thermal ALD of ruthenium on Ru(0001) with [RuCl2(CO)3]2 as the precursor, followed by O2 and then CH3OH, doses: 10 Pa for 2 s then 100 Pa for 10 s then 100 Pa for 10 s, with 5 s purges by a mean-field microkinetic model on rev-vdW-DF2 (worse than guessing on published processes) (remark: this model missed its lab check; the model has no sink for the precursor's carbon, so any that stays limits growth; no growth of Ru, with solid RuO2 favoured; that may be false, as this functional puts deposition too far uphill) => net Ru GPC at 100 °C 0.00 atoms/nm², net Ru GPC at 200 °C 0.00 atoms/nm², net Ru GPC at 300 °C 0.00 atoms/nm², net Ru GPC at 400 °C 0.00 atoms/nm²